* AlMo$_4$Nb$_5$ [P4/mmm, #123], (110) surface plane, 6.9 Å thick film: DFT-PBEsol density of states within about 0.2 eV of the Fermi level 1.007 states/eV per atom
* AlGaTi [I4$_1$/amd, #141], (001) surface plane, 6.0 Å thick film: r2SCAN+SOC density of states within about 0.2 eV of the Fermi level 0.459 states/eV per atom
* TaVN [P3m1], (11-20) surface, 4.5 Å film: DFT-r2SCAN density of states within about 0.2 eV of the Fermi level 0.559 states/eV per atom
* Sn$_4$Ni$_2$Co [C2/m, #12]: GAM density of states within about 0.2 eV of the Fermi level 0.543 states/eV per atom
* NbSi [P2$_1$3, #198]: TM density of states within about 0.2 eV of the Fermi level 0.491 states/eV per atom
* BaIr [P63/mmc], (11-20) surface, 10.9 Å film: DFT-r2SCAN density of states within about 0.2 eV of the Fermi level 1.129 states/eV per atom
* CuAg$_2$Mg [Fm$\bar{3}$m, #225], (110) surface plane, 11.1 Å thick film: DFT-PBEsol density of states within about 0.2 eV of the Fermi level 0.328 states/eV per atom
* ZnAu$_2$MgBa [I$\bar{4}$m2, #119], (100) surface plane, 8.7 Å thick film: DFT-r2SCAN (remark: doubtful) density of states within about 0.2 eV of the Fermi level 0.529 states/eV per atom
* Ga$_2$CuTe$_4$, (101)-oriented slab, film thickness ~10 Å, plane indexed on the ordered lattice, S replacing the outermost Te atoms: AM05 density of states within about 0.2 eV of the Fermi level 0.587 states/eV per atom
* ordered Ta$_{0.5}$Nb$_{0.5}$N [P$\bar{6}$m2, #187]: vdW-DF-cx density of states within about 0.2 eV of the Fermi level 0.077 states/eV per atom
* Al$_2$VTi [I4/mmm, #139]: DFT-r2SCAN density of states within about 0.2 eV of the Fermi level 0.610 states/eV per atom, mean Fermi velocity 3.747 10⁵ m/s
* Pd$_3$W, (100)-oriented slab, thickness ≈ 9 Å, indexed as {0001} in the underlying hexagonal cell, Au substituted for the outermost Pd: HSE12s density of states within about 0.2 eV of the Fermi level 0.606 states/eV per atom
* MoTa [P4/nmm, #129], (100) surface plane, 9.6 Å thick film: r2SCAN+SOC (remark: doubtful) density of states within about 0.2 eV of the Fermi level 0.888 states/eV per atom
* NiIr$_4$Y$_5$ [P4/mmm, #123]: BEEF-vdW density of states within about 0.2 eV of the Fermi level 0.536 states/eV per atom
* CaIrSn [P4/nmm], (100) surface, 11.0 Å film: DFT-PBEsol density of states within about 0.2 eV of the Fermi level 0.597 states/eV per atom
* MoNbSi [Pnma, #62], (001) surface plane, 12.0 Å thick film: DFT-r2SCAN density of states within about 0.2 eV of the Fermi level 0.752 states/eV per atom